{"compound": "Hf₃Ru", "space_group": "Immm, orthorhombic", "system": "99Ru Mössbauer spectrum", "method": "r²SCAN", "isomer shift at Ru nuclei with respect to a metallic Ru absorber [mm/s]": 0.01, "ruthenium nuclear quadrupole coupling e²Qq [mm/s]": -0.32, "main component Vzz of the EFG tensor at Ru [×10²¹ V/m²]": -4.14, "Ru quadrupolar asymmetry parameter ηQ": 0.52}